Calculated properties

Formula & Symmetry & Method & Result \\
\hline
InAl3P3Sb & Pm & GAM & hole effective mass (harmonic mean over directions) 0.260 m_e; shear modulus (VRH average) 40.66 GPa; Young's modulus (Voigt–Reuss–Hill average) 100.6 GPa; maximum zone-centre vibrational frequency of the computational cell 413.1 1/cm; Poisson's ratio (Voigt–Reuss–Hill average) 0.237; HV (empirical estimate) 6.139 GPa \\
Li3ClI2 & Imm2, #44 & BEEF-vdW & hole effective mass (harmonic mean over directions) 1.130 m_e \\